Simulation summary

[DFT-r2SCAN] Zr4LaN6 (Cmcm): intensity reflection coefficient at 450 nm = 30 %, intensity reflection coefficient at 550 nm = 22 %, intensity reflection coefficient at 633 nm = 17 %, intensity reflection coefficient at 650 nm = 16 %
[DFT-r2SCAN] La2Cu2Ga (Immm): intensity reflection coefficient at 450 nm = 56 %, intensity reflection coefficient at 550 nm = 63 %, intensity reflection coefficient at 633 nm = 62 %, intensity reflection coefficient at 650 nm = 61 %
[DFT-r2SCAN] Y2ScPd (P4/mmm): intensity reflection coefficient at 450 nm = 43 %, intensity reflection coefficient at 550 nm = 50 %, intensity reflection coefficient at 633 nm = 56 %, intensity reflection coefficient at 650 nm = 58 %
[DFT-r2SCAN] YPt4Zn2Al (R-3m): intensity reflection coefficient at 450 nm = 55 %, intensity reflection coefficient at 550 nm = 62 %, intensity reflection coefficient at 633 nm = 67 %, intensity reflection coefficient at 650 nm = 68 %
[DFT-r2SCAN] BiSn2In9 (P4/mmm): intensity reflection coefficient at 450 nm = 84 %, intensity reflection coefficient at 550 nm = 85 %, intensity reflection coefficient at 633 nm = 83 %, intensity reflection coefficient at 650 nm = 83 %
[DFT-r2SCAN] YCa2S3 (Immm): intensity reflection coefficient at 450 nm = 9 %, intensity reflection coefficient at 550 nm = 3 %, intensity reflection coefficient at 633 nm = 6 %, intensity reflection coefficient at 650 nm = 12 %
[DFT-r2SCAN] Sn2CuNi4Y (R-3m): intensity reflection coefficient at 450 nm = 50 %, intensity reflection coefficient at 550 nm = 58 %, intensity reflection coefficient at 633 nm = 57 %, intensity reflection coefficient at 650 nm = 58 %
[DFT-r2SCAN] MgCa2Ge2 (P4/mbm): intensity reflection coefficient at 450 nm = 45 %, intensity reflection coefficient at 550 nm = 38 %, intensity reflection coefficient at 633 nm = 35 %, intensity reflection coefficient at 650 nm = 38 %
[DFT-r2SCAN] Hf4GaC2S (P-6m2): intensity reflection coefficient at 450 nm = 43 %, intensity reflection coefficient at 550 nm = 45 %, intensity reflection coefficient at 633 nm = 51 %, intensity reflection coefficient at 650 nm = 51 %
[DFT-r2SCAN] ZnSrSi (C2/m): intensity reflection coefficient at 450 nm = 54 %, intensity reflection coefficient at 550 nm = 51 %, intensity reflection coefficient at 633 nm = 51 %, intensity reflection coefficient at 650 nm = 51 %
[DFT-r2SCAN] AlZn6CuBa2 (R-3m): intensity reflection coefficient at 450 nm = 60 %, intensity reflection coefficient at 550 nm = 63 %, intensity reflection coefficient at 633 nm = 62 %, intensity reflection coefficient at 650 nm = 62 %
[DFT-r2SCAN] Ga2HfSc (Amm2): intensity reflection coefficient at 450 nm = 34 %, intensity reflection coefficient at 550 nm = 46 %, intensity reflection coefficient at 633 nm = 47 %, intensity reflection coefficient at 650 nm = 48 %